SrCdC2N4 (P2/m) by DFT (PBEsol) => mean lattice thermal conductivity at 300 K 2.646 W/(m K), mean lattice thermal conductivity at 300 K with a single isotope of each element 2.650 W/(m K)
LiZrNO (Pmmn), on the lattice of LiTiNO by DD-PBE0 (remark: doubtful: a control may not isolate what it is meant to, or may not be quite as described) => calculated smallest direct gap 1.777 eV
SrMgAgBi (No. 216) by PET-OMAD-S (machine-learned potential) => longitudinal speed of sound in a polycrystal 2.769 km/s, transverse speed of sound in a polycrystal 1.143 km/s, elastic Debye temperature 129.7 K
In3Ga2AlSb6 (No. 21) by PET-OMAD-S (machine-learned potential) => bulk modulus 43 GPa
Hf6ZnAg5 (No. 35) by HSE06 hybrid DFT => volume 19.5 Å³/atom
Mg2PbSiAs4 (No. 82) by CAM-B3LYP => calculated smallest direct gap 3.622 eV, shear modulus (Hill average) 31.96 GPa, Young's modulus (Hill average) 81.09 GPa, elastic constant C11 89.32 GPa, elastic constant C12 41.99 GPa, elastic constant C13 45.19 GPa
CuSnAs2 (I-42d) by HSE06 hybrid DFT => density of states within about 0.2 eV of the Fermi level 0.460 states/eV per atom
L12 MgAl3 by AM05 => calculated band gap 0.00 eV
NaLi2AuI4 (No. 121) by SevenNet-0 (machine-learned potential) => volume 35.7 Å³/atom
Li3CuCl4 (No. 160) by DFT-LDA => elastic Debye temperature 214.3 K
MoSi2-type Au2Al (No. 139), +1% (001) biaxial strain by PBEsol+SOC => lowest optical phonon at the zone centre (negative if imaginary) 94.04 cm⁻¹
Fr4Au4SeS3 (Imm2) by r2SCAN meta-GGA => mean electron mass 0.37 m_e
BaPd2Sn2 (C2/m) by HSE06 hybrid DFT => density of states within about 0.2 eV of the Fermi level 0.445 states/eV per atom
Zr2CuAs4 (No. 115), +0.75% (001) biaxial strain by HISS => density of states within about 0.2 eV of the Fermi level 0.145 states/eV per atom, energy relative to the unstrained cell 1.352 meV/atom, mean in-plane stress, positive in tension 1.557 GPa
Lu2NbPO8 (No. 111) by r2SCAN meta-GGA (remark: doubtful) => hole mass (harmonic mean over directions) 2.470 m_e
NbMoCN (No. 160) by DFT-LDA => volume 10.5 Å³/atom